Computed values

1. GeBi2Sb2Te7 (P-3m1, #164), neutral antimony vacancy, 36-site supercell, all Δμ = 0 relative to the elemental phases: r2SCAN+rVV10 formation energy 1.6 eV